Calculated properties

[PBEsol] Cd2InSbO6 (R3), neutral H interstitial, 30-atom cell, from the pure elements: E_f = 0.16 eV
[r²SCAN] Be2Y2SiO7 (P-421m), neutral Be-on-Si antisite, 48-atom cell, from the pure elements: E_f = 6.85 eV
[LDA] cubic TiRuAl2 (#216), neutral titanium on the ruthenium site, 32-atom cell, from the pure elements (remark: doubtful: it includes the strain energy of another functional's geometry): E_f = 2.39 eV
[HSE06] RbCuCl3 (C2/c), neutral Li interstitial, 40-atom cell, from the pure elements (remark: doubtful: it includes the strain energy of another functional's geometry): E_f = -2.40 eV
[LDA] trigonal BaCaAu2Sb2 (#164), neutral barium-site vacancy, 24-atom cell, from the pure elements (remark: doubtful: it includes the strain energy of another functional's geometry): E_f = 3.95 eV
[PET-MAD-S 1.6 (machine-learned potential)] tetragonal W4C3 (#139), neutral carbon-site vacancy (site 2 of 2), 35-atom cell, C-rich: E_f = -0.69 eV
[r²SCAN] hexagonal SrRh6SiAs3 (#187), neutral silicon on the arsenic site, 33-atom cell, from the pure elements: E_f = -0.45 eV
[PBEsol] orthorhombic HfFe6Ga6 (#71), neutral hafnium on the iron site (site 2 of 2), 26-atom cell, from the pure elements: E_f = 1.30 eV
[PBEsol] trigonal V2Mo7 (#164), neutral vanadium-site vacancy, 36-atom cell, Mo-rich: E_f = 3.36 eV
[PBEsol] ZrTa3Al2C2 (P3m1), neutral Zr vacancy, 32-atom cell, from the pure elements: E_f = 4.57 eV
[MACE-MPA-0 (machine-learned potential)] trigonal AuCu5Sn3Bi3 (#156), neutral tin-site vacancy (site 2 of 3), 36-atom cell, from the pure elements: E_f = 1.17 eV
[MACE-MPA-0 (machine-learned potential)] trigonal SnGe5 (#156), neutral germanium-site vacancy (site 2 of 10), 48-atom cell, Sn-rich: E_f = 2.00 eV
[mBEEF] Sc6Ga2O (Fm-3m), neutral Sc vacancy, 36-atom cell, from the pure elements (remark: doubtful: it includes the strain energy of another functional's geometry): E_f = 0.69 eV
[r2SCAN+D3(BJ)-ATM] tetragonal Al5PSb4 (#82), neutral aluminum-site vacancy (next to 4 Sb), 40-atom cell, from the pure elements (remark: doubtful): E_f = 3.10 eV
[r2SCAN+SOC] CaPt3P (C2/m), neutral Pt vacancy (12-fold site), 30-atom cell, from the pure elements (remark: doubtful: it includes the strain energy of another functional's geometry): E_f = 1.25 eV
[r²SCAN] tetragonal SrCuAs (#109), neutral copper on the arsenic site, 54-atom cell, from the pure elements: E_f = 3.22 eV
[r²SCAN] monoclinic CoPt4Ni3Si4 (#6), neutral silicon-site vacancy (next to 2 Co, 4 Ni and 3 Pt), 24-atom cell, from the pure elements: E_f = 2.81 eV
[PET-OMAD-S (machine-learned potential)] tetragonal Mg3Pt12Ag (#123), neutral magnesium on the platinum site (site 3 of 5), 32-atom cell, from the pure elements: E_f = -0.69 eV
[LDA] orthorhombic AuAg14Bi (#38), neutral silver-site vacancy (site 2 of 7), 32-atom cell, from the pure elements (remark: doubtful: it includes the strain energy of another functional's geometry): E_f = 1.63 eV
[PBEsol] tetragonal LaPt2ZnSi (#129), neutral platinum on the silicon site, 30-atom cell, from the pure elements: E_f = 0.94 eV
[HSE06] orthorhombic Al6As5Sb (#21), neutral arsenic-site vacancy (site 2 of 3), 24-atom cell, from the pure elements (remark: doubtful: it includes the strain energy of another functional's geometry): E_f = 4.32 eV
[LAK] triclinic CdHgC4N4S4 (#1), neutral nitrogen-site vacancy, 28-atom cell, from the pure elements (remark: doubtful: it includes the strain energy of another functional's geometry): E_f = 2.64 eV
[HSE06] KAgC2 (P4/mmm), neutral Ag-on-K antisite, 32-atom cell, from the pure elements (remark: doubtful: it includes the strain energy of another functional's geometry): E_f = 2.69 eV
[r2SCAN+SOC] monoclinic Au4Cu3In (#12), neutral gold on the indium site, 32-atom cell, from the pure elements (remark: doubtful): E_f = 0.46 eV
[MACE-MPA-0 (machine-learned potential)] Li2TeI6, neutral tellurium-site vacancy in a sheet, 63-atom cell, from the pure elements: E_f = 3.22 eV
[SOGGA11] VNi5In (P4/mmm), neutral V-on-Ni antisite (10-fold site), 28-atom cell, from the pure elements (remark: doubtful: it includes the strain energy of another functional's geometry): E_f = 1.37 eV
[PBEsol] tetragonal Hf12Al3Sn (#123), neutral tin on the aluminum site (site 1 of 2), 32-atom cell, from the pure elements: E_f = -0.10 eV
[HSE06] rhombohedral Co3Ga3Ge (#166), neutral germanium-site vacancy, 28-atom cell, from the pure elements (remark: doubtful: it includes the strain energy of another functional's geometry): E_f = 1.95 eV
[PBEsol] Hf2AlN MAX phase (#194), neutral interstitial hydrogen atom, 32-atom cell, from the pure elements: E_f = -0.22 eV
[r2SCAN+D3(BJ)-ATM] monoclinic WMo2S6 (#8), neutral molybdenum-site vacancy, 36-atom cell, from the pure elements (remark: doubtful: it includes the strain energy of another functional's geometry): E_f = 7.25 eV
[BEEF-vdW] triclinic La6PtSe3S2 (#2), neutral lanthanum-site vacancy (next to 2 Pt, 1 S and 3 Se), 36-atom cell, from the pure elements (remark: doubtful: it includes the strain energy of another functional's geometry): E_f = 2.61 eV
[PET-OMAD-S (machine-learned potential)] monoclinic YIn3 (#12), neutral yttrium-site vacancy (site 2 of 2), 36-atom cell, In-rich: E_f = 0.27 eV